Ba₃Sc₂Bi₄ [C2/m] by HSE → calculated least direct gap 0.90 eV, calculated band gap with spin-orbit coupling 0.42 eV, calculated least direct gap with spin-orbit coupling 0.78 eV
Hf₆CoPt₂ [Amm2] by r²SCAN → mean Bader charge (Hf) 1.13 e, mean Bader charge (Co) -2.11 e, mean Bader charge (Pt) -2.35 e
Sc₂AuZn₂ [Cm] by r²SCAN → colour CIELAB (L*) 78, colour CIELAB (a*) 3, colour CIELAB (b*) 6, colour CIELAB (C*) 7
Ca₃La₂Ir₃O₁₄ [C2/m] by r²SCAN → mean Bader charge (Ca) 1.61 e, mean Bader charge (La) 2.16 e, mean Bader charge (Ir) 2.16 e, mean Bader charge (O) -1.12 e
Ba6InAl [I4/mmm] by r²SCAN → net magnetic moment 0.00 μB per atom
YV₆Ge₆ [P6/mmm] by r²SCAN → calculated band gap 0.00 eV
Rb2NaBO3 [C2] by r2SCAN+SOC → valence spin splitting 0.00 meV, conduction spin splitting 0.00 meV
La₄BiTeSe₂ [P2/m] by r2SCAN+rVV10 → absorption of a small sphere in water (400 to 700 nm) 15 μm²/μm³, absorption of a small sphere in water (700 to 1350 nm) 18 μm²/μm³
LiFe(SeO₄)Cl [P2₁/m] by r2SCAN+U → electron mass (along b) 0.53 m_e, electron mass (at 15° from a) 0.71 m_e, electron mass (at 15° from the normal to the ab plane) 1.0 m_e
C14H12N6S2 [P-1] by r2SCAN+rVV10 → nearest neighbours (H–N) 1.05 Å, nearest neighbours (C–H) 1.08 Å, nearest neighbours (C–N) 1.29 Å, nearest neighbours (C–C) 1.39 Å, nearest neighbours (C–S) 1.73 Å
YIrGa₆ [P4/mmm] by r²SCAN → plasma frequency 5.33 eV, rms Fermi velocity 8.31 ×10⁵ m/s, resistivity times mean free path 15.0 ×10⁻¹⁶ Ω m², lowest plasma frequency 4.98 eV, highest plasma frequency 5.50 eV, resistivity times mean free path along best axis 13.9 ×10⁻¹⁶ Ω m²
Sb₄O₇ [P1̄] by r²SCAN → elastic constant (C44) 50.7 GPa, elastic constant (C55) 47.7 GPa, elastic constant (C66) 36.0 GPa, elastic constant (C14) 2.2 GPa, elastic constant (C15) 1.6 GPa, elastic constant (C16) -5.5 GPa
Hf₃NiPd₃As₄ [Pm] by r²SCAN → nearest neighbours (Ni–As) 2.40 Å, nearest neighbours (Pd–As) 2.45 Å, nearest neighbours (Hf–As) 2.63 Å
TlAgTiF₆ [P3] by r²SCAN → formation energy -2.77 eV per atom
C₂H₆Br₂S [P2₁/c] by r2SCAN+rVV10 → volume 13.6 Å³ per atom
ZrTiCSe [P6̄m2] by r²SCAN → nearest neighbours (Ti–C) 2.21 Å, nearest neighbours (Zr–C) 2.31 Å, nearest neighbours (Ti–Se) 2.65 Å, nearest neighbours (Zr–Se) 2.78 Å